Relaxed structures from a DFT study of the etch step (*O)2Si(OH)2 + H2O(g) + H2O(g) → (*O)Si(OH)3 + *OH + H2O(g) (H2O breaking the Si-O back bond, with a second H2O as the proton's relay; once the site has reacted with 1 H2O) on α-quartz SiO2(10-10) with 7.6 vicinal silanols per nm²

They can include metastable forms, forms that only their symmetry keeps from distorting, and reference structures, such as a clean host or a free molecule. Many lattices were held, and may come from another functional. Learned potentials proposed many of the starting structures, and made any amorphous part.

A slab (24 H, 72 O and 30 Si atoms), relaxed in r2SCAN+rVV10 with the first 50 atoms held:
126
Lattice="11.1211 0 0 0.9374 11.7659 0 0 0 25" pbc="T T F"
O 2.27 1.44 6
O 9.13 3.794 6
O 4.869 6.147 6
O 11.729 8.5 6
O 7.468 10.853 6
H 9.507 0.821 6.15
H 1.326 1.627 6.058
H 5.245 3.174 6.15
H 8.186 3.98 6.058
H 0.985 5.527 6.15
H 3.925 6.333 6.058
H 7.845 7.88 6.15
H 10.785 8.686 6.058
H 3.584 10.234 6.15
H 6.524 11.04 6.058
O 10.154 1.363 6.607
O 5.893 3.716 6.607
O 1.633 6.069 6.607
O 8.493 8.422 6.607
O 4.232 10.776 6.607
Si 2.844 0.477 7.166
Si 9.704 2.83 7.166
Si 5.443 5.183 7.166
Si 1.182 7.536 7.166
Si 8.042 9.889 7.166
O 4.239 1.069 7.729
O 11.099 3.422 7.729
O 6.838 5.776 7.729
O 2.577 8.129 7.729
O 9.437 10.482 7.729
O 1.736 0.404 8.335
O 8.596 2.757 8.335
O 4.335 5.111 8.335
O 11.195 7.464 8.335
O 6.935 9.817 8.335
O 6.589 1.14 8.897
O 2.328 3.493 8.897
O 9.188 5.846 8.897
O 4.928 8.199 8.897
O 11.788 10.553 8.897
Si 5.005 1.33 9.123
Si 0.744 3.684 9.123
Si 7.604 6.037 9.123
Si 3.343 8.39 9.123
Si 10.203 10.743 9.123
Si 8.002 1.723 9.425
Si 3.741 4.076 9.425
Si 10.601 6.429 9.425
Si 6.34 8.782 9.425
Si 2.079 11.135 9.425
O 0.484 5.19 9.649
O 9.002 0.481 9.653
O 4.748 2.838 9.654
O 7.349 7.544 9.653
O 3.081 9.894 9.652
O 4.434 0.279 10.194
O 11.308 2.641 10.228
O 7.02 4.983 10.195
O 2.753 7.338 10.208
O 9.722 9.703 10.261
O 0.946 0.163 10.813
O 7.792 2.506 10.817
O 3.522 4.858 10.818
O 10.427 7.205 10.826
O 6.134 9.568 10.818
Si 0.613 1.626 11.41
Si 7.432 3.977 11.381
Si 3.176 6.329 11.394
Si 10.138 8.674 11.427
Si 5.823 11.057 11.385
O 7.214 11.641 12.009
O 8.751 4.564 12.105
O 4.523 6.933 12.063
O 1.918 2.223 12.16
O 11.467 9.16 12.237
O 10.482 1.47 12.425
O 6.172 3.86 12.381
O 8.868 8.576 12.421
O 1.976 6.198 12.462
O 4.62 11.067 12.452
H 4.564 10.278 13.017
O 6.929 6.877 13.127
O 11.112 4.603 13.253
Si 6.941 0.205 13.435
O 4.257 2.349 13.417
Si 5.366 7.196 13.394
O 9.464 11.701 13.392
Si 9.543 4.869 13.471
Si 2.665 2.546 13.555
Si 8.31 7.598 13.577
Si 9.978 0.601 13.691
Si 5.725 2.979 13.667
Si 1.402 5.3 13.689
Si 0.817 9.514 13.747
O 5.236 8.777 13.783
O 6.746 1.745 13.86
O 9.362 6.421 13.893
O 2.414 4.079 13.998
O 11.893 11.116 13.976
O 2.351 9.142 14.128
O 4.829 6.296 14.645
H 5.647 9.032 14.617
O 7.243 10.993 14.599
O 2.157 1.518 14.726
O 8.997 3.91 14.679
O 11.058 8.698 14.848
H 6.314 11.142 14.845
H 8.064 3.983 14.946
O 8.192 8.482 14.939
H 7.867 9.407 14.852
O 10.098 1.487 15.039
H 1.24 1.607 15.03
H 9.689 2.381 15.022
O 5.918 3.868 15.004
H 5.485 4.75 15.011
O 1.265 6.173 15.034
H 0.718 6.978 15.036
H 10.096 8.777 14.972
H 3.832 11.669 15.062
H 4.309 6.822 15.288
O 4.187 10.781 15.286
Si 3.06 9.628 15.53
O 3.833 8.337 16.198
H 1.23 10.633 16.413
O 1.979 10.083 16.654
H 3.493 8.114 17.071

A slab (26 H, 73 O and 30 Si atoms), relaxed in r2SCAN+rVV10 with the first 50 atoms held:
129
Lattice="11.1211 0 0 0.9374 11.7659 0 0 0 25" pbc="T T F"
O 2.27 1.44 6
O 9.13 3.794 6
O 4.869 6.147 6
O 11.729 8.5 6
O 7.468 10.853 6
H 9.507 0.821 6.15
H 1.326 1.627 6.058
H 5.245 3.174 6.15
H 8.186 3.98 6.058
H 0.985 5.527 6.15
H 3.925 6.333 6.058
H 7.845 7.88 6.15
H 10.785 8.686 6.058
H 3.584 10.234 6.15
H 6.524 11.04 6.058
O 10.154 1.363 6.607
O 5.893 3.716 6.607
O 1.633 6.069 6.607
O 8.493 8.422 6.607
O 4.232 10.776 6.607
Si 2.844 0.477 7.166
Si 9.704 2.83 7.166
Si 5.443 5.183 7.166
Si 1.182 7.536 7.166
Si 8.042 9.889 7.166
O 4.239 1.069 7.729
O 11.099 3.422 7.729
O 6.838 5.776 7.729
O 2.577 8.129 7.729
O 9.437 10.482 7.729
O 1.736 0.404 8.335
O 8.596 2.757 8.335
O 4.335 5.111 8.335
O 11.195 7.464 8.335
O 6.935 9.817 8.335
O 6.589 1.14 8.897
O 2.328 3.493 8.897
O 9.188 5.846 8.897
O 4.928 8.199 8.897
O 11.788 10.553 8.897
Si 5.005 1.33 9.123
Si 0.744 3.684 9.123
Si 7.604 6.037 9.123
Si 3.343 8.39 9.123
Si 10.203 10.743 9.123
Si 8.002 1.723 9.425
Si 3.741 4.076 9.425
Si 10.601 6.429 9.425
Si 6.34 8.782 9.425
Si 2.079 11.135 9.425
O 7.35 7.546 9.646
O 9.006 0.482 9.65
O 4.743 2.834 9.656
O 0.482 5.186 9.657
O 3.083 9.896 9.663
O 4.464 0.256 10.182
O 11.273 2.608 10.178
O 7.055 4.99 10.228
O 2.774 7.337 10.211
O 9.702 9.699 10.246
O 0.989 0.15 10.835
O 7.794 2.509 10.819
O 3.516 4.848 10.818
O 10.418 7.213 10.824
O 6.122 9.561 10.822
Si 0.539 1.62 11.388
Si 7.491 3.984 11.417
Si 3.234 6.333 11.388
Si 10.198 8.702 11.411
Si 5.787 11.038 11.402
O 4.618 6.882 12.013
H 3.653 11.141 11.968
O 1.815 2.239 12.146
O 8.832 4.554 12.116
O 11.581 9.225 12.083
O 7.11 11.562 12.166
O 10.376 1.433 12.341
O 4.513 11.048 12.4
O 6.273 3.872 12.474
O 2.077 6.25 12.498
O 9.038 8.668 12.529
O 4.239 2.284 13.116
O 7 7.086 13.051
O 11.194 4.71 13.211
Si 5.422 7.227 13.353
Si 2.686 2.519 13.474
Si 9.616 4.891 13.491
O 9.432 11.697 13.467
Si 6.9 0.153 13.563
Si 5.65 2.91 13.622
Si 8.392 7.67 13.619
O 2.606 9.295 13.644
Si 1.027 9.58 13.563
Si 9.964 0.598 13.676
Si 1.503 5.31 13.692
O 6.661 1.699 13.942
O 9.367 6.432 13.935
O 5.158 8.729 13.884
O 11.939 11.142 13.875
O 2.481 4.05 13.955
O 4.943 6.225 14.555
O 2.261 1.467 14.652
O 9.147 3.915 14.689
O 11.424 8.653 14.703
Si 3.874 9.356 14.67
O 7.263 10.94 14.742
H 5.102 4.643 14.841
H 7.879 9.415 14.94
H 6.295 10.947 14.904
H 1.357 1.527 15.002
O 10.167 1.512 14.982
H 9.771 2.42 14.966
O 5.437 3.724 15
H 0.906 7.001 15.015
O 8.234 8.489 15.022
H 10.527 8.853 15.003
H 3.931 11.627 14.976
O 1.434 6.178 15.055
O 4.37 10.79 15.231
H 8.564 4.253 15.445
H 5.343 6.545 15.408
H 3.04 7.631 15.823
O 3.533 8.45 15.984
H 6.728 4.141 16.177
H 7.002 7.761 16.216
O 7.533 4.525 16.582
O 6.317 7.206 16.644
H 7.275 5.417 16.853
H 5.678 7.812 17.043

A slab (26 H, 73 O and 30 Si atoms), relaxed in r2SCAN+rVV10 with the first 50 atoms held:
129
Lattice="11.1211 0 0 0.9374 11.7659 0 0 0 25" pbc="T T F"
O 2.27 1.44 6
O 9.13 3.794 6
O 4.869 6.147 6
O 11.729 8.5 6
O 7.468 10.853 6
H 9.507 0.821 6.15
H 1.326 1.627 6.058
H 5.245 3.174 6.15
H 8.186 3.98 6.058
H 0.985 5.527 6.15
H 3.925 6.333 6.058
H 7.845 7.88 6.15
H 10.785 8.686 6.058
H 3.584 10.234 6.15
H 6.524 11.04 6.058
O 10.154 1.363 6.607
O 5.893 3.716 6.607
O 1.633 6.069 6.607
O 8.493 8.422 6.607
O 4.232 10.776 6.607
Si 2.844 0.477 7.166
Si 9.704 2.83 7.166
Si 5.443 5.183 7.166
Si 1.182 7.536 7.166
Si 8.042 9.889 7.166
O 4.239 1.069 7.729
O 11.099 3.422 7.729
O 6.838 5.776 7.729
O 2.577 8.129 7.729
O 9.437 10.482 7.729
O 1.736 0.404 8.335
O 8.596 2.757 8.335
O 4.335 5.111 8.335
O 11.195 7.464 8.335
O 6.935 9.817 8.335
O 6.589 1.14 8.897
O 2.328 3.493 8.897
O 9.188 5.846 8.897
O 4.928 8.199 8.897
O 11.788 10.553 8.897
Si 5.005 1.33 9.123
Si 0.744 3.684 9.123
Si 7.604 6.037 9.123
Si 3.343 8.39 9.123
Si 10.203 10.743 9.123
Si 8.002 1.723 9.425
Si 3.741 4.076 9.425
Si 10.601 6.429 9.425
Si 6.34 8.782 9.425
Si 2.079 11.135 9.425
O 9.011 0.484 9.651
O 4.745 2.835 9.654
O 0.481 5.186 9.655
O 7.348 7.543 9.655
O 3.08 9.895 9.662
O 4.446 0.264 10.188
O 0.209 2.617 10.216
O 7.03 4.977 10.193
O 2.797 7.348 10.242
O 9.654 9.688 10.206
O 1.01 0.153 10.841
O 7.799 2.503 10.82
O 3.551 4.859 10.816
O 10.412 7.216 10.818
O 6.083 9.556 10.817
Si 0.679 1.648 11.416
Si 7.52 3.997 11.371
Si 3.229 6.324 11.42
Si 10.077 8.689 11.393
Si 5.74 11.026 11.407
O 8.892 4.591 11.989
H 3.609 11.071 11.996
O 2.014 2.235 12.106
O 4.569 6.88 12.134
O 11.393 9.254 12.146
O 7.056 11.538 12.171
O 8.828 8.593 12.402
O 4.475 11.025 12.422
O 10.591 1.529 12.472
O 6.367 3.944 12.487
O 2.019 6.156 12.475
O 9.505 11.701 13.047
O 4.366 2.44 13.223
O 11.152 4.604 13.296
O 6.903 7.064 13.295
Si 9.578 4.894 13.418
Si 7.013 0.144 13.45
Si 2.782 2.524 13.508
Si 5.32 7.206 13.522
Si 9.948 0.576 13.606
Si 8.355 7.672 13.643
O 2.419 9.141 13.645
Si 0.86 9.544 13.623
Si 5.826 2.961 13.655
Si 1.461 5.258 13.706
O 6.807 1.698 13.839
O 9.375 6.436 13.839
O 2.444 4.022 14.037
O 11.882 11.122 13.962
O 4.98 8.696 14.055
O 2.409 1.402 14.608
O 8.953 3.926 14.583
O 4.839 6.148 14.683
O 7.607 10.984 14.733
O 11.254 8.642 14.771
Si 3.602 9.192 14.761
H 9.408 2.336 14.888
H 8.04 4.066 14.889
H 0.718 6.96 14.945
H 3.626 11.455 14.872
O 9.748 1.414 14.979
O 1.332 6.198 15.025
O 8.47 8.534 15.006
H 10.303 8.741 14.995
H 8.089 9.455 14.981
O 5.921 3.749 15.068
H 5.495 4.638 15.064
H 1.778 1.538 15.383
H 4.35 6.599 15.398
O 3.759 10.655 15.433
H 6.997 11.371 15.436
H 2.506 7.538 15.821
O 3.285 8.106 15.945
H 11.05 1.396 16.172
H 5.138 11.476 16.271
H 4.865 1.101 16.448
O 5.04 0.155 16.506
O 0.802 1.457 16.617
H 0.935 0.603 17.043

A slab (22 H, 71 O and 30 Si atoms), relaxed in r2SCAN+rVV10 with the first 50 atoms held:
123
Lattice="11.1211 0 0 0.9374 11.7659 0 0 0 25" pbc="T T F"
O 2.27 1.44 6
O 9.13 3.794 6
O 4.869 6.147 6
O 11.729 8.5 6
O 7.468 10.853 6
H 9.507 0.821 6.15
H 1.326 1.627 6.058
H 5.245 3.174 6.15
H 8.186 3.98 6.058
H 0.985 5.527 6.15
H 3.925 6.333 6.058
H 7.845 7.88 6.15
H 10.785 8.686 6.058
H 3.584 10.234 6.15
H 6.524 11.04 6.058
O 10.154 1.363 6.607
O 5.893 3.716 6.607
O 1.633 6.069 6.607
O 8.493 8.422 6.607
O 4.232 10.776 6.607
Si 2.844 0.477 7.166
Si 9.704 2.83 7.166
Si 5.443 5.183 7.166
Si 1.182 7.536 7.166
Si 8.042 9.889 7.166
O 4.239 1.069 7.729
O 11.099 3.422 7.729
O 6.838 5.776 7.729
O 2.577 8.129 7.729
O 9.437 10.482 7.729
O 1.736 0.404 8.335
O 8.596 2.757 8.335
O 4.335 5.111 8.335
O 11.195 7.464 8.335
O 6.935 9.817 8.335
O 6.589 1.14 8.897
O 2.328 3.493 8.897
O 9.188 5.846 8.897
O 4.928 8.199 8.897
O 11.788 10.553 8.897
Si 5.005 1.33 9.123
Si 0.744 3.684 9.123
Si 7.604 6.037 9.123
Si 3.343 8.39 9.123
Si 10.203 10.743 9.123
Si 8.002 1.723 9.425
Si 3.741 4.076 9.425
Si 10.601 6.429 9.425
Si 6.34 8.782 9.425
Si 2.079 11.135 9.425
O 9.009 0.483 9.651
O 4.742 2.833 9.657
O 0.48 5.186 9.655
O 7.349 7.545 9.652
O 3.081 9.895 9.662
O 4.451 0.26 10.183
O 11.325 2.622 10.218
O 7.017 4.982 10.195
O 2.786 7.344 10.23
O 9.67 9.693 10.22
O 1.013 0.156 10.838
O 7.793 2.507 10.816
O 3.527 4.853 10.817
O 10.415 7.213 10.821
O 6.105 9.559 10.821
Si 0.609 1.629 11.421
Si 7.428 3.976 11.385
Si 3.209 6.322 11.411
Si 10.103 8.688 11.402
Si 5.791 11.039 11.397
H 3.679 11.129 12.049
O 8.74 4.581 12.106
O 4.558 6.877 12.109
O 11.434 9.245 12.143
O 7.135 11.571 12.117
O 1.903 2.211 12.201
O 10.439 1.458 12.373
O 6.176 3.844 12.391
O 8.862 8.604 12.421
O 4.558 11.062 12.448
O 1.991 6.178 12.459
O 6.914 7.046 13.24
O 11.098 4.628 13.267
O 4.248 2.375 13.449
O 9.459 11.681 13.412
Si 6.929 0.16 13.51
Si 9.525 4.897 13.477
Si 5.332 7.205 13.482
Si 2.654 2.541 13.603
Si 8.346 7.677 13.64
Si 0.909 9.577 13.611
Si 9.972 0.605 13.674
Si 5.737 2.964 13.685
Si 1.398 5.302 13.691
O 2.475 9.207 13.668
O 6.74 1.716 13.864
O 9.364 6.451 13.882
O 11.945 11.157 13.909
O 2.378 4.07 14.046
O 5.042 8.706 14
O 2.155 1.486 14.746
O 8.977 3.94 14.683
O 4.834 6.178 14.66
Si 3.702 9.261 14.741
O 7.281 10.967 14.699
O 11.28 8.705 14.769
H 8.039 3.992 14.946
H 0.686 7.023 14.935
H 6.323 10.949 14.858
O 10.108 1.518 14.995
H 9.68 2.403 14.987
O 5.983 3.842 15.019
H 5.544 4.725 15.028
O 1.274 6.241 15.005
O 8.407 8.547 15.005
H 10.335 8.828 14.986
H 7.961 9.424 14.994
H 1.236 1.556 15.053
H 3.69 11.535 15.064
H 4.354 6.651 15.369
O 4.072 10.692 15.373
H 2.543 7.679 15.848
O 3.373 8.173 15.925
